Task: estimate the SOGGA11 result for CsNa2SbSe3S [Cm] (remark: doubtful: it includes the strain energy of another functional's geometry).
Answer: mixing enthalpy with respect to I-42m CsNa2SbSe4 and I-42m CsNa2SbS4 4.061 meV per atom